DFT results

compound; space group; functional; result; measured
La2AgSi2; C2/m; PET-OMAD-S (machine-learned potential); "shear modulus (Hill average) 41.24 GPa; Young's modulus (Hill average) 102.7 GPa; Poisson's ratio (Hill average) 0.245; longitudinal speed of sound in a polycrystal 4.382 km/s; transverse speed of sound in a polycrystal 2.546 km/s; elastic Debye temperature 295.4 K"; -
La2Ru4AlIn3B2; I4mm; PET-MAD-S 1.6 (machine-learned potential); "shear modulus (Hill average) 68.84 GPa; Young's modulus (Hill average) 172.1 GPa; highest zone-centre vibration of the computed cell 555.4 cm⁻¹; energy of mixing from LaRu2Al2B and LaRu2In2B in the P4/mmm structure -6.511 meV/atom; Poisson's ratio (Hill average) 0.250; longitudinal speed of sound in a polycrystal 5.002 km/s"; -
PdAuIn2; P-3m1; MACE-MPA-0 (machine-learned potential); "shear modulus (Hill average) 13.74 GPa; Young's modulus (Hill average) 38.80 GPa; elastic constant C11 76.68 GPa; elastic constant C12 69.82 GPa; elastic constant C13 58.67 GPa; elastic constant C33 149.3 GPa"; -
rock-salt CaTe; Fm-3m; GAM; "shear modulus (Hill average) 21.25 GPa; Young's modulus (Hill average) 52.41 GPa; elastic constant C11 66.32 GPa; elastic constant C12 15.99 GPa; elastic constant C44 18.97 GPa; Poisson's ratio (Hill average) 0.233"; -
Hf5Zr2N7; I4/mmm; MACE-MPA-0 (machine-learned potential); "shear modulus (Hill average) 126.9 GPa; Young's modulus (Hill average) 329.5 GPa; elastic constant C11 432.2 GPa; elastic constant C12 224.4 GPa; elastic constant C13 158.7 GPa; elastic constant C33 505.9 GPa"; -
Ba2Sc2Au2Te3Se3; Pm; PET-MAD-S 1.6 (machine-learned potential); "shear modulus (Hill average) 21.74 GPa; Young's modulus (Hill average) 55.93 GPa; highest zone-centre vibration of the computed cell 243.1 cm⁻¹; energy of mixing from BaScAuTe3 and BaScAuSe3 in the P21/m structure 50.78 meV/atom; Poisson's ratio (Hill average) 0.286; longitudinal speed of sound in a polycrystal 3.334 km/s"; -
hexagonal lead monoselenide; P63/mmc, hexagonal; r²SCAN; "shear modulus (Hill average) 24.95 GPa; Young's modulus (Hill average) 64.20 GPa; elastic constant C11 68.78 GPa; elastic constant C12 34.26 GPa; elastic constant C13 38.74 GPa; elastic constant C33 98.30 GPa"; "PbSe (clausthalite, Fm-3m): shear modulus 25.9 GPa; PbSe (rock salt, Fm-3m): Young's modulus 65.2 GPa (ultrasonic sound velocity)"
trigonal Al2C3InN3Si3; P31m, trigonal; GGA-PBEsol; "shear modulus (Hill average) 128.3 GPa; Young's modulus (Hill average) 316.3 GPa; highest zone-centre vibration of the computed cell 791.6 cm⁻¹; energy of mixing from AlSiCN and InSiCN in the P3m1 structure -14.22 meV/atom; Poisson's ratio (Hill average) 0.233; Vickers hardness (empirical estimate) 19.37 GPa"; -
YScInN3; Pmmn; GGA-PBEsol; "shear modulus (Hill average) 109.9 GPa; Young's modulus (Hill average) 274.6 GPa; Poisson's ratio (Hill average) 0.250; longitudinal speed of sound in a polycrystal 7.208 km/s; transverse speed of sound in a polycrystal 4.163 km/s"; -
orthorhombic Mg6Sc5Zr3; Amm2, orthorhombic; PET-MAD-S 1.6 (machine-learned potential); "shear modulus (Hill average) 27.33 GPa; Young's modulus (Hill average) 69.64 GPa; highest zone-centre vibration of the computed cell 244.9 cm⁻¹; Poisson's ratio (Hill average) 0.274; longitudinal speed of sound in a polycrystal 5.197 km/s; transverse speed of sound in a polycrystal 2.899 km/s"; -
orthorhombic SbSeZr; Immm, orthorhombic; PET-OMAD-S (machine-learned potential); "shear modulus (Hill average) 41.16 GPa; Young's modulus (Hill average) 105.4 GPa; Poisson's ratio (Hill average) 0.280; longitudinal speed of sound in a polycrystal 4.348 km/s; transverse speed of sound in a polycrystal 2.401 km/s; elastic Debye temperature 281.6 K"; -
cubic ordered TiRhAs0.75P0.25; P-43m, cubic; GGA-PBEsol; "shear modulus (Hill average) 61.17 GPa; Young's modulus (Hill average) 164.6 GPa; highest zone-centre vibration of the computed cell 321.3 cm⁻¹; energy of mixing from TiRhAs and TiRhP in the F-43m structure 3.519 meV/atom; Poisson's ratio (Hill average) 0.345; longitudinal speed of sound in a polycrystal 5.939 km/s"; -
wolframite-type gallium orthotantalate; P2/c, monoclinic; SevenNet-0+D3(BJ) (machine-learned potential); "shear modulus (Hill average) 79.32 GPa; Young's modulus (Hill average) 209.4 GPa; Poisson's ratio (Hill average) 0.320"; -
tetragonal O2Sb3Sr6; I4/mmm, tetragonal; MACE-MPA-0 (machine-learned potential); "shear modulus (Hill average) 24.41 GPa; Young's modulus (Hill average) 59.61 GPa; elastic constant C11 61.60 GPa; elastic constant C12 23.97 GPa; elastic constant C13 18.24 GPa; elastic constant C33 76.96 GPa"; -
orthorhombic NO3Sr2Ta; Cmcm, orthorhombic; SevenNet-0 (machine-learned potential); "shear modulus (Hill average) 60.90 GPa; Young's modulus (Hill average) 154.7 GPa; Poisson's ratio (Hill average) 0.270"; -
triclinic AgAuNa2Pb2Se4; P-1, triclinic; SevenNet-l3i5 (machine-learned potential); "shear modulus (Hill average) 7.57 GPa; Young's modulus (Hill average) 19.90 GPa; highest zone-centre vibration of the computed cell 248.1 cm⁻¹; energy of mixing from NaAuPbSe2 and NaAgPbSe2 in the P2/c structure -2.261 meV/atom; Poisson's ratio (Hill average) 0.314; longitudinal speed of sound in a polycrystal 2.110 km/s"; -
cubic Ge4NiPt3Rh4; P-43m, cubic; PET-OMat-S (machine-learned potential); "shear modulus (Hill average) 62.67 GPa; Young's modulus (Hill average) 168.3 GPa; highest zone-centre vibration of the computed cell 261.9 cm⁻¹; energy of mixing from RhPtGe and RhNiGe in the F-43m structure 6.004 meV/atom; Poisson's ratio (Hill average) 0.343; longitudinal speed of sound in a polycrystal 4.739 km/s"; -
triclinic CoNiPd2Sb8; P-1, triclinic; MACE-MPA-0 (machine-learned potential); "shear modulus (Hill average) 33.48 GPa; Young's modulus (Hill average) 88.85 GPa; highest zone-centre vibration of the computed cell 239.0 cm⁻¹; energy of mixing from PdNiSb4 and PdCoSb4 in the P21/c structure -1.640 meV/atom; Poisson's ratio (Hill average) 0.327; longitudinal speed of sound in a polycrystal 3.977 km/s"; -
BaSrVO4; Cmcm; PET-OMat-S (machine-learned potential); "shear modulus (Hill average) 53.38 GPa; Young's modulus (Hill average) 135.4 GPa; highest zone-centre vibration of the computed cell 783.1 cm⁻¹; energy of mixing from Sr2VO4 and Ba2VO4 in the I4/mmm structure 17.78 meV/atom; Poisson's ratio (Hill average) 0.268; longitudinal speed of sound in a polycrystal 5.577 km/s"; -
monoclinic Cd3Pb4S5Te2; Cm, monoclinic; GGA-PBEsol; "shear modulus (Hill average) 23.87 GPa; Young's modulus (Hill average) 62.72 GPa; Poisson's ratio (Hill average) 0.314"; -
orthorhombic ordered BaS0.2Se0.8; Immm, orthorhombic; MACE-MPA-0 (machine-learned potential); "shear modulus (Hill average) 23.80 GPa; Young's modulus (Hill average) 60.07 GPa; Poisson's ratio (Hill average) 0.262; longitudinal speed of sound in a polycrystal 3.954 km/s; transverse speed of sound in a polycrystal 2.246 km/s; elastic Debye temperature 224.3 K"; -
monoclinic Co3IrPd2Y8; Pm, monoclinic; PET-OMat-S (machine-learned potential); "shear modulus (Hill average) 27.72 GPa; Young's modulus (Hill average) 74.05 GPa; highest zone-centre vibration of the computed cell 197.1 cm⁻¹; energy of mixing from Y4Ir2Pd and Y4Co2Pd in the R-3m structure 0.417 meV/atom; Poisson's ratio (Hill average) 0.336; longitudinal speed of sound in a polycrystal 4.035 km/s"; -
tetragonal RuZr5; P4/mmm, tetragonal; PET-OMAD-S (machine-learned potential); "shear modulus (Hill average) 35.88 GPa; Young's modulus (Hill average) 96.05 GPa; elastic constant C11 169.7 GPa; elastic constant C12 76.16 GPa; elastic constant C13 78.12 GPa; elastic constant C33 109.7 GPa"; -
orthorhombic Cu2V; Cmcm, orthorhombic; PET-OMat-S (machine-learned potential); "shear modulus (Hill average) 45.40 GPa; Young's modulus (Hill average) 122.5 GPa; highest zone-centre vibration of the computed cell 254.5 cm⁻¹; Poisson's ratio (Hill average) 0.349; longitudinal speed of sound in a polycrystal 4.971 km/s; transverse speed of sound in a polycrystal 2.392 km/s"; -
monoclinic As2STe2; C2/m, monoclinic; r2SCAN+D3(BJ); "shear modulus (Hill average) 23.55 GPa; Young's modulus (Hill average) 58.15 GPa; Poisson's ratio (Hill average) 0.234"; -
trigonal Co2CuNi3; P-3m1, trigonal; EAM (force field); "shear modulus (Hill average) 75.17 GPa; Young's modulus (Hill average) 196.8 GPa; elastic constant C11 298.1 GPa; elastic constant C12 121.1 GPa; elastic constant C13 96.94 GPa; elastic constant C33 317.5 GPa"; -
monoclinic La2Ni3Si2; C2/m, monoclinic; PET-OMat-S (machine-learned potential); "shear modulus (Hill average) 36.30 GPa; Young's modulus (Hill average) 96.82 GPa; Poisson's ratio (Hill average) 0.334; longitudinal speed of sound in a polycrystal 4.646 km/s; transverse speed of sound in a polycrystal 2.322 km/s; elastic Debye temperature 296.1 K"; -
rhombohedral BiO3Sr; R3, rhombohedral; MACE-MPA-0+D3(BJ) (machine-learned potential); "shear modulus (Hill average) 34.44 GPa; Young's modulus (Hill average) 91.13 GPa; elastic constant C11 156.7 GPa; elastic constant C12 95.78 GPa; elastic constant C13 51.57 GPa; elastic constant C33 101.4 GPa"; -
KTlCl2; R3m; GGA-PBEsol; "shear modulus (Hill average) 7.02 GPa; Young's modulus (Hill average) 18.88 GPa; elastic constant C11 25.86 GPa; elastic constant C12 16.48 GPa; elastic constant C13 16.05 GPa"; -
trigonal Br2ClCs3; P-3m1, trigonal; GGA-PBEsol; "shear modulus (Hill average) 5.96 GPa; Young's modulus (Hill average) 15.53 GPa; elastic constant C11 20.81 GPa; elastic constant C12 7.71 GPa; elastic constant C13 11.04 GPa"; -
orthorhombic Co4FeMnNi4; Pmm2, orthorhombic; MEAM (force field); "shear modulus (Hill average) 80.55 GPa; Young's modulus (Hill average) 212.2 GPa; highest zone-centre vibration of the computed cell 303.7 cm⁻¹; energy of mixing from MnFe5Ni4 and MnCo5Ni4 in the Pmmm structure 4.310 meV/atom; Poisson's ratio (Hill average) 0.317; longitudinal speed of sound in a polycrystal 5.910 km/s"; -
rhombohedral As2Mo3P; R32, rhombohedral; SevenNet-l3i5 (machine-learned potential); "shear modulus (Hill average) 59.86 GPa; Young's modulus (Hill average) 160.1 GPa; highest zone-centre vibration of the computed cell 310.6 cm⁻¹; energy of mixing from MoP and MoAs in the P-6m2 structure 17.26 meV/atom; Poisson's ratio (Hill average) 0.337; longitudinal speed of sound in a polycrystal 5.458 km/s"; -